## WC-type MoC(10-10) surface
the study of adsorption in HSE06 (starting from r²SCAN's structures) results
CO adsorption energy (HSE06): -2.453 eV

## tetragonal Sr3GeO5 in I4cm
HSE results
theoretical min. direct gap: 4.45 eV

## monoclinic Mg16Hf7MoO32 in C2/m
r²SCAN results
modulus of rigidity (G): 64 GPa
Young's modulus E: 166 GPa

## tetragonal Mg2Zn3SeS4 in I-4m2
r²SCAN+rVV10 results
modulus of rigidity (G): 27 GPa
Young's modulus E: 71 GPa

## cubic Fe13Ga3(110) surface in Pm-3m
r²SCAN results
remark: on the Fe7Ga side of (110), next to Fe
ΔE‡_diss from N2(g) (r²SCAN): 0.38 eV
N2 dissociation barrier relative to the adsorbed molecule at the r2SCAN level: 1.40 eV
TS energy for N2 bond scission calculated with the r2SCAN meta-GGA: 0.378 eV

## rhombohedral Bi3GeS6 in R-3
HSEsol results
theoretical energy gap: 0.64 eV

## hexagonal LaCu5Sn in P63/mmc
r²SCAN results
formation energy: -0.25 eV per atom

## orthorhombic Ba2ZnP2 in Ibam
r²SCAN results
ρ: 4.65 g/cc
ΔE vs. competing phases: -53 meV per atom
atomisation energy per atom: 3.57 eV per atom

## tetragonal Mg2GeN2 in P42/mbc
GGA-PBEsol results
ρ: 4.19 g/cc
ΔE vs. competing phases: 100 meV per atom
N(EF): 0.03 per eV per atom

## monoclinic La5Au2 in C2/c
r²SCAN results
theoretical energy gap: 0.00 eV

## CaV4O6 in P21/m
r²SCAN+U results
formation energy: -2.54 eV per atom

## monoclinic La3Si2O in C2/c
r²SCAN+rVV10 results
ρ: 5.44 g/cc
ΔE vs. competing phases: 90 meV per atom
atomisation energy per atom: 5.72 eV per atom
N(EF): 0.52 per eV per atom

## hexagonal BaAgZn(0001) surface in P-6m2
r²SCAN results
specific surface energy: 0.63 J/m^2

## orthorhombic ZrIrSi in Pnma
r²SCAN results
mean atomic volume: 16.0 A^3/atom

## triclinic NaGeTe2 in P-1
HSE results
theoretical energy gap: 1.22 eV

## monoclinic Ca2BiScO6 in P21/c
r²SCAN results
ρ: 5.56 g/cc
ΔE vs. competing phases: -25 meV per atom
atomisation energy per atom: 5.44 eV per atom

## monoclinic BaYF5(041) surface in C2/c
r²SCAN results
specific surface energy: 0.54 J/m^2

## monoclinic Cr(BF4)F in C2/c
r²SCAN+U results
ρ: 2.73 g/cc
ΔE vs. competing phases: -4 meV per atom

## Li2SrCoO4 in I-42m, (103) surface
r²SCAN results
specific surface energy: 1.05 J/m^2

## ε-NiIn
r²SCAN results
bulk modulus B: 118 GPa

## Zr3N in R-3c
r²SCAN-L results
mean atomic volume: 18.2 A^3/atom

## tetragonal SrNi2Ge2(103) surface in I4/mmm
BEEF-vdW, on RPBE's structures results
E_ads(H) from BEEF-vdW: 0.04 eV
E_ads(S) from BEEF-vdW: -1.51 eV
ΔE_H* − ΔE_S* from BEEF-vdW: 1.54 eV

## Ag2Ga in P-62m, (11-21) surface
r²SCAN results
DFT-r2SCAN adsorption energy of atomic hydrogen: 0.24 eV
ΔE_OOH* (r2SCAN): 3.315 eV
difference in adsorption energy (H minus OOH) at the r2SCAN level: -3.08 eV

## β-GeS2 in P21/c, Cu on Ge's site
the study of a defect (r²SCAN+rVV10, against HSE06's band edges) results
formation energy of the defect with the Fermi level at mid-gap, under growth conditions that favour it: 2.10 eV

## cubic Ga7AlP8 in F-43m
a fit to the RPA's screening (on r²SCAN's bands) results
screening parameter μ: 1.24 Å⁻¹

## defect chalcopyrite CdIn2Se4 in I-4
HSE06 with spin-orbit coupling where it matters, at 300 K results
valence-band DOS effective mass md* from HSE06: 0.61 m0

## La3Co4Si4 in I-43m, (310) surface
r²SCAN results
workfunction: 3.31 eV

## monoclinic HfTeSe4(100) surface in P2/m
band alignment in G0W0 (on r²SCAN's bands) results
ionisation energy of the most stable surface (G₀W₀): 6.26 eV
electron affinity from one-shot GW: 4.94 eV

## triclinic Y16Mo15SbO48(1-10) surface in P-1
r²SCAN+U results
specific surface energy: 1.49 J/m^2

## Ca8ZnBeFe6Si16O48 in C2
r²SCAN+U results
formation energy: -2.95 eV per atom

## monoclinic Ca3Ag2Cl8 in C2/m
PBEsol ΔSCF results
ΔE_Stokes(Ce³⁺): 0.23 eV

## V-phase Sc2AlSi2
r²SCAN results
formation energy: -0.74 eV per atom